Computed values

CsGaSe2-mC16 | HSEsol | computed band-gap energy: 3.51 eV
MgMn2N2 (magnesium manganese nitride) [P4_2/nmc, tetragonal] | DFT (r2SCAN) | E_f: -0.57 eV per atom
ordered Hg0.5Cd0.5O(100) [C2/m, monoclinic] | r²SCAN+rVV10 | surface energy σ: 0.75 J/m2
Sr3O2(SO4) [P-1, triclinic] | DFT (r2SCAN) | computed smallest direct gap: 3.18 eV